Calculations on the aqueous reaction of NH₃ with Si(NH₂)₃–NH₂ (a molecular model of silicon nitride) to cleave the Si–N linkage (associative pathway, 3 additional explicit waters, etchant concentration 1 mol/L) with ωB97M-V/SMD//B3LYP-D4 (remark: this method missed its lab check) yield an electronic energy of the third intermediate relative to the separated reactants (adduct) of -21.9 kJ/mol, an electronic energy of the fourth transition state relative to the separated reactants (Si-N breaks) of -11.1 kJ/mol and an electronic energy of the product complex relative to the separated reactants of -61.2 kJ/mol.